{"formula": "SrZrN2", "sg": "R-3m", "xc": "r2SCAN", "hole Fröhlich polaron binding energy [meV]": 73, "large-polaron binding energy for electrons [meV]": 56}
{"formula": "aluminum monoxycarbide", "sg": "R-3m", "xc": "r2SCAN", "hole Fröhlich polaron binding energy [meV]": 163, "large-polaron binding energy for electrons [meV]": 75}
{"formula": "ZnBa2TeO6", "sg": "Fm-3m", "xc": "r2SCAN", "hole Fröhlich polaron binding energy [meV]": 228, "large-polaron binding energy for electrons [meV]": 77}
{"formula": "SrGa2Se4", "sg": "Cccm", "xc": "r2SCAN", "hole Fröhlich polaron binding energy [meV]": 38, "large-polaron binding energy for electrons [meV]": 25}
{"formula": "AlZnON", "sg": "Pmc21", "xc": "r2SCAN", "hole Fröhlich polaron binding energy [meV]": 138, "large-polaron binding energy for electrons [meV]": 71}
{"formula": "AuRb4ICl2", "sg": "P2/m", "xc": "r2SCAN", "hole Fröhlich polaron binding energy [meV]": 141, "large-polaron binding energy for electrons [meV]": 69}
{"formula": "ZnTa2O6", "sg": "P42/mnm", "xc": "r2SCAN", "hole Fröhlich polaron binding energy [meV]": 255, "large-polaron binding energy for electrons [meV]": 293}
{"formula": "WY6O12", "sg": "R-3", "xc": "r2SCAN", "hole Fröhlich polaron binding energy [meV]": 364, "large-polaron binding energy for electrons [meV]": 576}
{"formula": "cubic ZIS", "sg": "Fd-3m", "xc": "r2SCAN", "hole Fröhlich polaron binding energy [meV]": 69, "large-polaron binding energy for electrons [meV]": 22}
{"formula": "3R-molybdenum diselenide", "xc": "r2SCAN", "hole Fröhlich polaron binding energy [meV]": 1, "large-polaron binding energy for electrons [meV]": 1}
{"formula": "MgCa2BaSi2O8", "sg": "P-3", "xc": "r2SCAN", "hole Fröhlich polaron binding energy [meV]": 536, "large-polaron binding energy for electrons [meV]": 144}
{"formula": "SrB2Se6", "sg": "Cmc21", "xc": "r2SCAN", "hole Fröhlich polaron binding energy [meV]": 47, "large-polaron binding energy for electrons [meV]": 32}
{"formula": "chalcopyrite copper aluminium diselenide", "sg": "I-42d", "xc": "r2SCAN", "hole Fröhlich polaron binding energy [meV]": 20, "large-polaron binding energy for electrons [meV]": 9}
{"formula": "chalcopyrite copper indium sulfide", "xc": "r2SCAN", "hole Fröhlich polaron binding energy [meV]": 17, "large-polaron binding energy for electrons [meV]": 5}
{"formula": "calcium metagermanate wollastonite", "sg": "P-1", "xc": "r2SCAN", "hole Fröhlich polaron binding energy [meV]": 592, "large-polaron binding energy for electrons [meV]": 134}
{"formula": "AlRb6Sb3", "sg": "P21/m", "xc": "r2SCAN", "remark": "The slope is steeper than 3 meV/K, far beyond any that we have tested, so it's doubtful; By 300 K the gap moves by over half of itself, which is too much for a theory of second order", "hole Fröhlich polaron binding energy [meV]": 38, "large-polaron binding energy for electrons [meV]": 15}